Calculated properties

| Formula | Space group | Method | Result |
|---|---|---|---|
| hexagonal RbAmO2 | P6_3/mmc | r2SCAN | spin polarisation of current 100 % |
| tetragonal AgBeCl4 | I-4 | r2SCAN+rVV10 | hole mass (in the ab plane) 6.3 m_e; hole mass (along c) 9.1 m_e |
| orthorhombic La4ZnGaO | Cmcm | r2SCAN | reflectance (450 nm) 55 %; reflectance (550 nm) 55 %; reflectance (633 nm) 56 %; reflectance (650 nm) 56 % |
| cubic TaCoCuGa | F-43m | r2SCAN | volume 13.2 Å³ per atom |